DFT results

Compound & Symmetry & System & Theory & Result \\
\hline
RbK2TlBr4 & P2/m & +2.4% biaxial strain in the (001) plane & DFT (PBEsol) & strain energy 2.323 meV atom⁻¹; avg. in-plane stress (+ = tension) 0.420 GPa \\
FrK$_4$Br$_5$ & Immm & uniaxially strained by +3.6% along [010], zero transverse strain & DFT (PBEsol) & strain energy 4.191 meV atom⁻¹; σ$_{uniaxial}$ (tensile > 0) 0.894 GPa \\
rocksaline MgMoN$_2$ & - & uniaxially strained by +2% along [0001], zero transverse strain & DFT (r2SCAN) & strain energy 6.486 meV atom⁻¹; σ$_{uniaxial}$ (tensile > 0) 10.60 GPa \\
Mg$_4$ZnO$_5$ & Immm & -2% biaxial strain parallel to (010) & PET-OMat-S (machine-learned potential) & strain energy 7.371 meV atom⁻¹; avg. in-plane stress (+ = tension) -6.402 GPa \\